NaPrO2 (I41/amd) by r²SCAN+rVV10 (remark: or more) => hole effective mass in the heaviest direction 50 mₑ
CdBeSe$_{2}$ (I-42d) by r²SCAN+rVV10 => hole effective mass in the heaviest direction 0.73 mₑ, energy separation to the next band at the valence band maximum 0.11 eV, smallest energy separation to the next band among states near the valence band maximum 0.04 eV, abs(E$_{v}$↑ − E$_{v}$↓) 0.00 eV